Simulation summary

- CdCo2SiO6 (#164): MACE-MPA-0 (machine-learned potential) (remark: doubtful: it relaxed to a cell whose proportions differ from the given one's by over 8%) elastic stiffness constant C11 110.4 GPa, elastic stiffness constant C12 125.3 GPa, elastic stiffness constant C13 113.5 GPa, elastic stiffness constant C33 239.5 GPa, elastic stiffness constant C44 41.88 GPa